Computed values

Mn on Pt's site at the 1/2⟨110⟩ 60° dislocation in Pt (Fm-3m) (Burgers vector 1/2⟨110⟩, line along ⟨110⟩, glide plane (111), one defect per 8.3 Å of line) was studied in r²SCAN on PBEsol geometries (remark: this method missed its lab check in other metals; relaxed with another moment than this method's; only the best place tried, as it's hardly bound or is repelled), where its segregation energy to the dislocation, sign chosen so that positive means attraction equals -0.01 eV.
Mg on Si's site at the Si core of the basal 30° Shockley partial in SiC (P6₃mc) (4H polytype, Burgers vector 1/3⟨1-100⟩, line along ⟨11-20⟩, glide plane (0001), core structure: glide set, with its core atoms paired along the line, one defect per 12.3 Å of line) was studied in dielectric-dependent r²SCAN hybrid on r²SCAN geometries (remark: the same calculation in r2SCAN missed its lab check in Si), where its binding energy to the dislocation (positive = attractive) for a mid-gap Fermi level, charge state 0 at the core and -2 in the bulk equals 1.44 eV.
Within r²SCAN, Al on In's site at the P core of the 90° Shockley partial in InP (F4̄3m) (Burgers vector 1/6⟨112⟩, line along ⟨110⟩, glide plane (111), core structure: glide set, with the double-period reconstruction, one defect per 16.7 Å of line) (remark: this method missed its lab check in Si) is found to have an E_b to the dislocation (q = 0, E_b > 0 attractive) of 0.19 eV.
Within HSE06 on r²SCAN geometries, interstitial H at the 90° Shockley partial in Ge (Fd3̄m) (Burgers vector 1/6⟨112⟩, line along ⟨110⟩, glide plane (111), core structure: glide set, with the single-period reconstruction, one defect per 16.1 Å of line) (remark: the same calculation in r2SCAN missed its lab check in Si; the clean core has a lower form, which was corrected for; an electronic state is unsure) is found to have a defect–dislocation binding energy at E_F = E_V + 0.04 eV, positive for attraction of 0.48 eV and a defect–dislocation binding energy at E_F = E_V + 0.61 eV, positive for attraction of 1.16 eV.
Within dielectric-dependent r²SCAN hybrid on r²SCAN geometries, Si on As's site at the As core of the 90° Shockley partial in AlAs (F-43m) (Burgers vector 1/6⟨112⟩, line along ⟨110⟩, glide plane (111), core structure: glide set, with the double-period reconstruction, one defect per 16.1 Å of line) (remark: the same calculation in r2SCAN missed its lab check in Si; includes the potential of a charged line, which depends on the cell) is found to have an E_b to the dislocation (q = -1, E_b > 0 attractive) of 1.32 eV.
Bi on As's site at the Ga core of the Frank partial of vacancy type in GaAs (F4̄3m) (1/3⟨111⟩ partial dislocation, line along ⟨110⟩, fault in the (111) plane, core configuration of lowest energy found, periodic images of the defect 16.0 Å apart along the line) was studied in r²SCAN (remark: this method missed its lab check in Si), where its defect–dislocation binding energy at E_F = E_V + 0.09 eV, positive for attraction equals 0.74 eV and its defect–dislocation binding energy at E_F = E_V + 0.85 eV, positive for attraction equals 0.74 eV.
C on As's site at the B core of the 90° Shockley partial in BAs (F-43m) (Burgers vector 1/6⟨112⟩, line along ⟨110⟩, glide plane (111), core structure: glide set, with the double-period reconstruction, one defect per 13.5 Å of line) was studied in HSE06 on r²SCAN geometries (remark: the same calculation in r2SCAN missed its lab check in Si; includes the potential of a charged line, which depends on the cell), where its defect–dislocation binding energy at E_F = E_V + 0.13 eV, positive for attraction equals 0.69 eV and its defect–dislocation binding energy at E_F = E_V + 0.98 eV, positive for attraction equals 0.40 eV.
Se on N's site at the threading edge (a-type) dislocation in GaN (P63mc) (Burgers vector 1/3⟨11-20⟩, line along [0001], glide plane (1-100), core structure: 8 ring, one defect per 10.4 Å of line) was studied in HSE06 on r²SCAN geometries (remark: the same calculation in r2SCAN missed its lab check in Si; the clean core has a lower form, which was corrected for; the core shifts or is rebuilt, so it depends on the defects' spacing), where its defect–dislocation binding energy at E_F = E_V + 0.65 eV, positive for attraction equals 2.85 eV and its defect–dislocation binding energy at E_F = E_V + 2.84 eV, positive for attraction equals 4.32 eV.
Tl on Si's site at the perfect 60° dislocation in Si (Fd-3m) (Burgers vector 1/2⟨110⟩, line along ⟨110⟩, glide plane (111), core structure: glide set, with a 5/7 ring and its core atoms paired along the line, one defect per 15.4 Å of line) was studied in r²SCAN (remark: this method missed its lab check), where its defect–dislocation binding energy at E_F = E_V + 0.21 eV, positive for attraction equals 1.26 eV and its defect–dislocation binding energy at E_F = E_V + 0.34 eV, positive for attraction equals 1.26 eV.
Within r²SCAN on PBEsol geometries, Nb on Ta's site at the 1/2⟨111⟩ screw dislocation in Ta (Im3̄m) (slip vector 1/2⟨111⟩, line sense along ⟨111⟩, one defect per 8.5 Å of dislocation length) (remark: this method missed its lab check; only the best place tried, as it's hardly bound or is repelled) is found to have a segregation energy to the dislocation, sign chosen so that positive means attraction of 0.02 eV.
Co on Nb's site at the 1/2⟨111⟩ screw dislocation in Nb (Im3̄m) (slip vector 1/2⟨111⟩, line sense along ⟨111⟩, one defect per 8.5 Å of dislocation length) was studied in RPBE on PBEsol geometries (remark: the same calculation in r2SCAN missed its lab check in other metals; only the best place tried, as it's hardly bound or is repelled), where its segregation energy to the dislocation, sign chosen so that positive means attraction equals -0.02 eV.
Within r²SCAN, Si on Sb's site at the Ga core of the 90° Shockley partial in GaSb (F4̄3m) (Burgers vector 1/6⟨112⟩, line along ⟨110⟩, glide plane (111), core structure: glide set, with the double-period reconstruction, one defect per 17.3 Å of line) (remark: this method missed its lab check in Si; includes the potential of a charged line, which depends on the cell) is found to have a defect–dislocation binding energy at E_F = E_V + 0.07 eV, positive for attraction of -0.14 eV and a defect–dislocation binding energy at E_F = E_V + 0.37 eV, positive for attraction of -0.21 eV.